{"formula": "4H-SiC", "case": "Ge_Si-Mg_Si pair, Si(h) and Si(k) sites, total magnetization 3 μ_B (q = +1) and 2 μ_B (q = 0)", "xc": "DFT (r2SCAN)", "remark": "the pair isn't bound at some charges; such values missed their lab check", "photoluminescence linewidth at 0 K for recombination of a conduction-band electron with the defect in charge state +1 [eV]": 0.28}
{"formula": "wurtzite AlN", "sg": "P63mc", "case": "Sr on Al's site, net spin 2 μB at charge +1 and 1 μB at charge 0", "xc": "HISS", "remark": "such values missed their lab check", "photoluminescence linewidth at 0 K for recombination of a conduction-band electron with the defect in charge state +1 [eV]": 0.52}